DFT results

[HSE06+D3] VOF2 (space group Imm2), sheet, 3 layers: ionization potential (IP) = 9.02 eV